DFT results

We ran DFT-r2SCAN on NiAs-type ScTe [P63/mmc] (biaxially strained by +2% in the (11-20) plane, cell otherwise fixed) (remark: without LO-TO splitting) and found that its ω_max(Γ) is 194 cm-1.
We ran rev-vdW-DF2 on 2H-TaSe2 (under uniaxial strain of -0.8% in the [1-100] direction) (remark: without LO-TO splitting) and found that its ω_max(Γ) is 260 cm-1.
When Cl8 Hf1 Th1 [I-4m2] is calculated with DFT-HSE06 (remark: without LO-TO splitting), the ω_max(Γ) is 346 cm-1.
We ran DFT-PBEsol on Ba2AlTaO6 [Fm-3m] (at 10 GPa) (remark: without LO-TO splitting) and found that its ω_max(Γ) is 838 cm-1.